{"compound": "tungstenite (tungsten disulfide)", "space_group": "P63/mmc, hexagonal", "system": "Fe replacing W", "method": "HSE", "shortest Fe–S bond length, q = 0 [Å]": 2.41, "off-centre displacement of the Fe atom at charge 0 [Å]": 0.02, "shortest Fe–S bond length, q = -1 [Å]": 2.41, "off-centre displacement of the Fe atom at charge -1 [Å]": 0.06, "shortest Fe–S bond length, q = -2 [Å]": 2.39, "off-centre displacement of the Fe atom at charge -2 [Å]": 0.04}
{"compound": "3R-molybdenum disulphide", "space_group": "R3m, rhombohedral", "system": "Fe interstitial defect", "method": "DD-RSH-CAM", "shortest Fe–S bond length, q = +2 [Å]": 2.40, "shortest Fe–S bond length, q = +1 [Å]": 2.39}